Calculated properties

Formula & Case & Method & Remark & E_ads for reactive adsorption from the gas phase (negative if exothermic) [eV] \\
\hline
GaMe2Cl adsorbed on bare Cu(111) & coverage 1.14 per nm², reacted: split into GaC2H6 (on Cu) and Cl (on Cu), 1 Ga-Cl bond opened & rev-vdW-DF2 & the same calculation in r2SCAN+rVV10 missed its lab check; counts from the monomer, though the vapour can be largely dimers & -1.18 \\